DFT results

SrIn3 (space group Pm-3m, #221) by WC => formation energy per atom -0.38 eV atom⁻¹
HfV3Al2C2 (space group P3m1, #156) by PET-OMAD-S (machine-learned potential) => GH 109.2 GPa, VRH Young's modulus 265.7 GPa, elastic modulus C11 286.1 GPa, elastic modulus C12 78.17 GPa, elastic modulus C13 96.71 GPa, elastic modulus C33 289.8 GPa
Zr2N2O (space group C2/m, #12), (100) biaxial strain, ε∥ = +3%, ε⊥ = 0 by HSE06 hybrid DFT => calculated band-gap energy 2.82 eV
LiSbSe2 (space group R-3m, #166) by DFT-LDA => Debye temperature from elastic constants 279.6 K
ordered Mg0.5Hg0.5MnS0.5Te1.5 (space group Pm, #6) by DFT (PBEsol) (remark: not the ground state) => formation energy per atom -0.24 eV atom⁻¹
SnO2 (tin dioxide) (space group I-42d, #122) by HSE06 hybrid DFT => calculated min. direct gap 3.922 eV [lab value: SnO2 (P42/mnm): band gap 3.7 eV (n-type)]
Y3RuSn3Ge2 (space group P-62m, #189), +1.5% axial strain in the [1-100] direction by SG4 => density of states within about 0.2 eV of the Fermi energy 0.525 states/eV per atom
Nb7Mn (space group I4/mmm, #139) by HSE06 hybrid DFT => calculated band-gap energy 0.00 eV
TaAs (tantalum arsenide) (space group I41md, #109) by PET-OMat-S (machine-learned potential) => volume per atom 17.6 Å³/atom
ScMn2Sn2 (space group I4/mmm) by PBEsol+DMFT (remark: not the ground state) => long-time d-shell moment in the paramagnet (maximum over sites) 2.958 μ_B, max. instantaneous d moment 3.249 μ_B
Ta5WCo4 (space group P4/mmm, #123) by PET-OMat-S (machine-learned potential) => formation energy per atom -0.11 eV atom⁻¹
Sr3Sc2O7 (space group I4/mmm, #139), (001) plane strained biaxially by +0.75% by MACE-MPA-0 (machine-learned potential) => volume per atom 15.0 Å³/atom
Mn2CuAu3 (space group Cmmm, #65) by DFT (PBEsol) => volume per atom 15.1 Å³/atom
Sr2Mg2ZnHg3Si4 (space group P1) by BEEF-vdW => density of states within about 0.4 eV of the Fermi energy 0.196 states/eV per atom
ScCu2TaO6 (space group R3, #146) by DFT (PBEsol) (remark: doubtful) => formation energy per atom -2.06 eV atom⁻¹
ZrInSn (space group Cmcm, #63) by DFT (PBEsol) => density of states within about 0.2 eV of the Fermi energy 0.503 states/eV per atom